GGA-PBEsol gives orthorhombic barium scandium tantalum oxide (Ba2ScTaO6) (Pmm2) (biaxial ε∥ = -3%, (010) plane) a longest O–neighbour distance in the first coordination sphere of 2.247 angstrom and a (010) out-of-plane strain of 1.988 %.

GGA-PBEsol predicts that tetragonal sodium lithium iron antimonide (NaLiFe2Sb2) (P4mm) (fixed NaLiFe2As2 cell) has a net magnetic moment μ of 0.4 Bohr magnetons per atom.

PBE+U gives orthorhombic barium holmium manganese oxide (BaHoMn2O6) (Cmmm) a volume of 12 Å3/atom.

MACE-MPA-0 (machine-learned potential) predicts that RhCoCuAl (F-43m) has a bulk modulus B of 176 GPa.

LAK predicts that rhombohedral In4AlN3P2 (R3m) has a density of states N(E) averaged over approximately EF ± 0.2 eV of 0.068 states/eV per atom.

r2SCAN0 predicts that monoclinic PbZn5S3Se3 (Cm) has a theoretical direct gap Eg,dir of 3.611 eV.

LDA gives hexagonal SnSiGe2 (P6_3mc) (+1.6% (0001) biaxial strain, out-of-plane dimension fixed) a density of states N(E) averaged over approximately EF ± 0.2 eV of 0.045 states/eV per atom.

GGA-PBEsol predicts that trigonal Au-Ni-Pd-Sn compound AuNiPdSn (P3m1) (biaxial ε∥ = -1%, (11-20) plane) has a cell parameter a of 3.977 angstrom, a c lattice constant of 5.080 angstrom, a density ρ of 11.33 g cm⁻³, a mean nearest-neighbour distance of 2.501 angstrom, a min. Au–1NN distance of 2.509 angstrom and a longest Au–neighbour distance in the first coordination sphere of 2.836 angstrom.

GGA-PBEsol predicts that trigonal yttrium indium nitride (Y2InN3) (P-3m1) has a bulk modulus B of 172 GPa.

r²SCAN gives orthorhombic niobium tantalum oxide (Nb3TaO8) (C222) (biaxial ε∥ = -1%, (100) plane) a cell parameter a of 5.734 angstrom, a b of 8.744 angstrom, a c lattice constant of 5.653 angstrom, a density ρ of 6.886 g cm⁻³, a mean nearest-neighbour distance of 1.987 angstrom and a min. Nb–1NN distance of 1.952 angstrom.

SevenNet-0 (machine-learned potential) predicts that rhombohedral In2Ga2P3As (R3m) has a volume of 24 Å3/atom.

PBE0@PBE gives orthorhombic Si2N2O (disilicon dinitride oxide) (Cmc2_1) (biaxial ε∥ = -4.5%, (010) plane) a theoretical VBM–CBM gap of 8.0 eV.